{"formula": "NiCl* on NiSi(010) (Ni/Si termination, cell with b < a < c)", "xc": "rev-vdW-DF2", "shortest Ni–Si bond length between adsorbate and surface [angstrom]": 2.18, "nearest-neighbour distance from adsorbate Ni to surface Ni [angstrom]": 2.47, "shortest Cl–Ni bond length between adsorbate and surface [angstrom]": 2.36, "r(Ni–Cl) within the adsorbate [angstrom]": 2.20}